| Crystal | Space group | Theory | Remark | Result |
|---|---|---|---|---|
| KAlSnO4 | I-4, #82 | DFT (PBEsol) | - | polycrystalline shear modulus in the Voigt-Reuss-Hill approximation 14.67 GPa; modulus of elasticity (Hill average) 38.65 GPa; C11 75.93 GPa; C12 25.27 GPa; C13 28.46 GPa |
| Mg3Cu2ZnSi2 | P3m1, #156 | PET-OMat-S (machine-learned potential) | - | polycrystalline shear modulus in the Voigt-Reuss-Hill approximation 24.35 GPa; modulus of elasticity (Hill average) 64.63 GPa; C11 130.1 GPa; C12 71.74 GPa; C13 45.49 GPa; C33 54.75 GPa |
| Pt9MgAl2 | P-3m1, #164 | PET-OMat-S (machine-learned potential) | - | polycrystalline shear modulus in the Voigt-Reuss-Hill approximation 68.44 GPa; modulus of elasticity (Hill average) 183.8 GPa; C11 303.2 GPa; C12 145.8 GPa; C13 132.5 GPa; C33 319.6 GPa |
| ZrIr2In | I4/mmm | PET-OMAD-S (machine-learned potential) | - | polycrystalline shear modulus in the Voigt-Reuss-Hill approximation 88.37 GPa; modulus of elasticity (Hill average) 231.3 GPa; C11 283.8 GPa; C12 147.7 GPa; C13 165.6 GPa; C33 290.9 GPa |
| VCu7 | Fm-3m, #225 | PET-OMat-S (machine-learned potential) | - | polycrystalline shear modulus in the Voigt-Reuss-Hill approximation 43.92 GPa; modulus of elasticity (Hill average) 118.2 GPa; C11 156.5 GPa; C12 113.3 GPa; C44 70.35 GPa; polycrystalline Poisson's ratio ν (Hill average) 0.346 |
| CsInC2S6 | R-3 | PET-OMat-S (machine-learned potential) | - | polycrystalline shear modulus in the Voigt-Reuss-Hill approximation 8.50 GPa; modulus of elasticity (Hill average) 22.13 GPa; C11 41.35 GPa; C12 8.68 GPa; C13 10.73 GPa; C33 27.12 GPa |
| Sr2SSe | R-3m, #166 | DFT (r2SCAN) | - | polycrystalline shear modulus in the Voigt-Reuss-Hill approximation 32.37 GPa; modulus of elasticity (Hill average) 79.41 GPa; C11 89.08 GPa; C12 24.55 GPa; C13 31.60 GPa |
| Ca2InSn | P4/mmm, #123 | PET-OMat-S (machine-learned potential) | - | polycrystalline shear modulus in the Voigt-Reuss-Hill approximation 28.02 GPa; modulus of elasticity (Hill average) 66.13 GPa; C11 61.73 GPa; C12 11.92 GPa; C13 22.15 GPa; C33 79.79 GPa |
| Sb2S2Se | R-3m, #166 | rev-vdW-DF2 | - | polycrystalline shear modulus in the Voigt-Reuss-Hill approximation 25.12 GPa; modulus of elasticity (Hill average) 62.20 GPa; C11 92.13 GPa; C12 28.74 GPa; C13 23.89 GPa |
| MgCu3B | Pm-3m, #221 | MACE-MPA-0 (machine-learned potential) | - | polycrystalline shear modulus in the Voigt-Reuss-Hill approximation 35.86 GPa; modulus of elasticity (Hill average) 96.01 GPa; C11 223.2 GPa; C12 37.09 GPa; C44 16.50 GPa; polycrystalline Poisson's ratio ν (Hill average) 0.339 |
| SrAg2Zn2 | I4/mmm, #139 | PET-MAD-S 1.6 (machine-learned potential) | - | polycrystalline shear modulus in the Voigt-Reuss-Hill approximation 16.18 GPa; modulus of elasticity (Hill average) 44.00 GPa; C11 84.08 GPa; C12 24.27 GPa; C13 47.87 GPa; C33 62.27 GPa |
| GaAl2As3 | C2221 | PET-OMat-S (machine-learned potential) | - | polycrystalline shear modulus in the Voigt-Reuss-Hill approximation 39.93 GPa; modulus of elasticity (Hill average) 99.21 GPa; polycrystalline Poisson's ratio ν (Hill average) 0.242; empirical Vickers hardness estimate 6.029 GPa; isotropic aggregate VP 5.364 km/s; transverse elastic wave velocity in the polycrystal 3.128 km/s |
| CaNiZn4 | P-6m2 | SevenNet-0 (machine-learned potential) | - | polycrystalline shear modulus in the Voigt-Reuss-Hill approximation 21.01 GPa; modulus of elasticity (Hill average) 57.00 GPa; C11 81.78 GPa; C12 48.74 GPa; C13 56.67 GPa; C33 125.1 GPa |
| Ta2NbIr | Ama2, #40 | PET-OMAD-S (machine-learned potential) | - | polycrystalline shear modulus in the Voigt-Reuss-Hill approximation 105.0 GPa; modulus of elasticity (Hill average) 272.7 GPa; polycrystalline Poisson's ratio ν (Hill average) 0.299; isotropic aggregate VP 4.775 km/s; transverse elastic wave velocity in the polycrystal 2.556 km/s; θD from elastic constants 332.4 K |
| Ga3Al2P2Sb3 | R3m, #160 | DFT (PBEsol) | - | polycrystalline shear modulus in the Voigt-Reuss-Hill approximation 36.16 GPa; modulus of elasticity (Hill average) 91.12 GPa; C11 117.9 GPa; C12 39.21 GPa; C13 31.90 GPa; C33 127.2 GPa |
| SrAg2P | I-4m2, #119 | PET-OMat-S (machine-learned potential) | - | polycrystalline shear modulus in the Voigt-Reuss-Hill approximation 18.40 GPa; modulus of elasticity (Hill average) 49.47 GPa; C11 99.91 GPa; C12 33.02 GPa; C13 27.53 GPa; C33 101.4 GPa |
| Lu4NbV3Si4 | I-42m, #121 | SevenNet-l3i5 (machine-learned potential) | - | polycrystalline shear modulus in the Voigt-Reuss-Hill approximation 27.87 GPa; modulus of elasticity (Hill average) 75.78 GPa; C11 162.1 GPa; C12 29.83 GPa; C13 66.37 GPa; C33 167.1 GPa |
| Ti3Ag5 | Amm2 | EAM (force field) | - | polycrystalline shear modulus in the Voigt-Reuss-Hill approximation 32.53 GPa; modulus of elasticity (Hill average) 89.10 GPa; ω_max(Γ) of the simulation cell 249.2 cm-1; alloy formation energy referenced to the P63/mmc phases of titanium and silver 1.574 meV atom⁻¹; polycrystalline Poisson's ratio ν (Hill average) 0.370; isotropic aggregate VP 4.412 km/s |
| Ta2AlSn3 | Fmm2, #42 | PET-OMat-S (machine-learned potential) | - | polycrystalline shear modulus in the Voigt-Reuss-Hill approximation 41.23 GPa; modulus of elasticity (Hill average) 105.8 GPa; ω_max(Γ) of the simulation cell 293.1 cm-1; polycrystalline Poisson's ratio ν (Hill average) 0.283; isotropic aggregate VP 3.874 km/s; transverse elastic wave velocity in the polycrystal 2.132 km/s |
| Tl4InP3S3 | Pmm2, #25 | DFT (PBEsol) | - | polycrystalline shear modulus in the Voigt-Reuss-Hill approximation 10.44 GPa; modulus of elasticity (Hill average) 28.07 GPa; ω_max(Γ) of the simulation cell 325.9 cm-1; alloy formation enthalpy from the Pmm2 parent compounds In5P3S3 and Tl5P3S3 10.88 meV atom⁻¹; polycrystalline Poisson's ratio ν (Hill average) 0.344; isotropic aggregate VP 2.674 km/s |
| MgAuZn2 | I-4m2 | PET-OMat-S (machine-learned potential) | - | polycrystalline shear modulus in the Voigt-Reuss-Hill approximation 19.35 GPa; modulus of elasticity (Hill average) 53.66 GPa; C11 93.95 GPa; C12 70.42 GPa; C13 71.28 GPa; C33 97.16 GPa |
| AgHg2AlSe4 | I-42m, #121 | SevenNet-l3i5 (machine-learned potential) | - | polycrystalline shear modulus in the Voigt-Reuss-Hill approximation 13.66 GPa; modulus of elasticity (Hill average) 37.24 GPa; C11 58.96 GPa; C12 39.93 GPa; C13 39.60 GPa; C33 53.41 GPa |
| Ti2AgCuAl2 | P-6m2, #187 | EAM (force field) | doubtful: it relaxed to a cell whose proportions differ from the given one's by over 8% | polycrystalline shear modulus in the Voigt-Reuss-Hill approximation 20.86 GPa; modulus of elasticity (Hill average) 57.92 GPa; C11 117.8 GPa; C12 73.72 GPa; C13 54.16 GPa; C33 185.9 GPa |
| KLaSi2O6 | Fm-3m, #225 | BEEF-vdW | - | polycrystalline shear modulus in the Voigt-Reuss-Hill approximation 135.3 GPa; modulus of elasticity (Hill average) 332.8 GPa; polycrystalline Poisson's ratio ν (Hill average) 0.230; isotropic aggregate VP 8.436 km/s; transverse elastic wave velocity in the polycrystal 4.997 km/s |